Simulation summary

r2SCAN meta-GGA gives cubic Sr3Co4Ge4 (strontium cobalt germanide) in I-43m a Co NQCC (absolute value) of 21.1 MHz, a highest-frequency Co NQR line of 4.52 MHz, a zz component of the Ge electric-field-gradient tensor in its principal axis system of -9.18 ×10²¹ V/m², a η of the EFG at Ge of 0.00, a Ge NQCC (absolute value) of 43.5 MHz and a highest-frequency Ge NQR line of 7.25 MHz.

r2SCAN meta-GGA predicts that tetragonal Ca2 O1 P2 Sr2 in I4/mmm has a Ca NQCC (absolute value) of 5.86 MHz, a highest-frequency Ca NQR line of 1.25 MHz, a zz component of the P electric-field-gradient tensor in its principal axis system of -0.92 ×10²¹ V/m², a η of the EFG at P of 0.00, a zz component of the O electric-field-gradient tensor in its principal axis system of 2.63 ×10²¹ V/m² and a η of the EFG at O of 0.00.

r²SCAN+rVV10 predicts that rhombohedral C2 F6 Mg1 O6 S2 in R-3 has an O NQCC (absolute value) of 7.80 MHz, a highest-frequency O NQR line of 2.32 MHz, a zz component of the F electric-field-gradient tensor in its principal axis system of 27.7 ×10²¹ V/m² and a η of the EFG at F of 0.02.

r²SCAN+rVV10 gives antarcticite (CaCl2·6H2O) a Cl NQCC (absolute value) of 5.40 MHz and a highest-frequency Cl NQR line of 2.70 MHz.

r²SCAN+U predicts that trigonal La3Co2ScO9 (lanthanum cobalt scandium oxide) in P-3m1 has a Sc NQCC (absolute value) of 3.15 MHz and a highest-frequency Sc NQR line of 0.674 MHz.

r²SCAN+rVV10 predicts that C4H4O2N2 in P21/c has a N NQCC (absolute value) of 1.70 MHz and a highest-frequency N NQR line of 1.37 MHz.

r2SCAN meta-GGA predicts that hexagonal Cu1 Er3 Ge1 S7 in P63 has a Ge NQCC (absolute value) of 7.20 MHz and a highest-frequency Ge NQR line of 1.20 MHz.

r2SCAN meta-GGA predicts that tetragonal intermetallic CrPd9Cu2 in P4/mmm has a Cu NQCC (absolute value) of 0.653 MHz and a highest-frequency Cu NQR line of 0.326 MHz.

r²SCAN+rVV10 predicts that orthorhombic At1 Ba1 H1 O1 in Pnma has an O NQCC (absolute value) of 8.26 MHz, a highest-frequency O NQR line of 2.48 MHz, a zz component of the H electric-field-gradient tensor in its principal axis system of 4.50 ×10²¹ V/m², a η of the EFG at H of 0.01, a H NQCC (absolute value) of 0.311 MHz and a highest-frequency H NQR line of 0.234 MHz.

r2SCAN meta-GGA gives hexagonal N1 Sb3 Zr5 in P63/mcm a N NQCC (absolute value) of 0.310 MHz and a highest-frequency N NQR line of 0.233 MHz.

r2SCAN meta-GGA gives hexagonal intermetallic Ba2In6Ga3 in P-62m a Ga NQCC (absolute value) of 3.97 MHz and a highest-frequency Ga NQR line of 2.17 MHz.

r²SCAN+U gives tetragonal SrMg30NiO32 (strontium magnesium nickel oxide) in P4/mmm a Ni NQCC (absolute value) of 40.2 MHz and a highest-frequency Ni NQR line of 20.1 MHz.

r2SCAN meta-GGA gives tetragonal ordered Ba0.5Sr0.5ZnF4 in I-4 a Sr NQCC (absolute value) of 10.8 MHz and a highest-frequency Sr NQR line of 1.80 MHz.

r2SCAN meta-GGA predicts that triclinic RbCoNpN3 (rubidium cobalt neptunium nitride) in P-1 has a Co NQCC (absolute value) of 33.3 MHz and a highest-frequency Co NQR line of 6.67 MHz.

r²SCAN+rVV10 gives monoclinic C11H18INO6 in P21 an I NQCC (absolute value) of 1745 MHz and a highest-frequency I NQR line of 523 MHz.

r²SCAN+rVV10 gives triclinic C6H15F4NS in P-1 a S NQCC (absolute value) of 22.4 MHz and a highest-frequency S NQR line of 11.3 MHz.